Calculated properties

tetragonal W$_{2}$RuPt (I4/mmm) / DFT-r2SCAN / density of states within about 0.2 eV of the Fermi level: 0.421 states/eV per atom / mean Fermi velocity: 7.186 10⁵ m/s
monoclinic Mg$_{3}$ZnSe$_{3}$Te (Pm) / PET-OMAD-S (machine-learned potential) / volume: 26.8 Å³/atom
orthorhombic ZrMoGe(001) surface (Pnma), 16.6 Å film / r²SCAN+SOC / work function: 4.16 eV
monoclinic YInGa$_{2}$Al$_{2}$N$_{6}$ (C2) / SevenNet-l3i5+D3(BJ) (machine-learned potential) / formation energy: -0.88 eV/atom
tetragonal BaBr$_{2}$F$_{8}$ (I$\bar{4}$), $\mathrm{S_{F}}$ center (site 2 of 4), 1 in 32 / DFT-PBEsol / lattice constant c: 7.896 Å / mean distance from the doped site to its nearest neighbour: 2.138 Å / change in volume per atom: 2.750 %
monoclinic RhTeBr (P2$_{1}$/m), atomically thin sheet, 1 layer / HSE12s / calculated band gap: 1.31 eV
Ga2Al2PSbAs2 (Pm) / DFT-HSE06 / volume: 23.7 Å³/atom
orthorhombic BaCaCdAsBi(100) surface (Cmc2$_{1}$), 9.1 Å film / DFT-PBEsol / surface energy: 0.68 J/m2
W2MoGe3Si3 (Cm), neutral Si vacancy (next to 3 Ge, 2 Mo, 2 Si and 3 W), 27-atom cell / DFT-r2SCAN / mean outward shift of the defect site's first shell of neighbours: -0.020 Å / largest shift of a host atom: 0.154 Å
trigonal YPdAs (P31m), $\mathrm{Ge_{As}}$ center (next to 3 Pd and 6 Y), 1 in 9 / r²SCAN+D3(BJ) (remark: doubtful) / substitution energy: 0.88 eV
tetragonal ordered Ba0.5Ca0.5O10 (I4/mmm, #139) / SevenNet-l3i5 (machine-learned potential) (remark: doubtful: it includes the strain energy of another functional's geometry) / energy of mixing from BaO10 and CaO10 in the P4/mmm structure: -13.47 meV/atom
In2Ga2P3As (Pm), Pb substituting for In (site 1 of 4), 1 in 8 / BEEF-vdW / calculated gap between filled and empty levels: 0.000 eV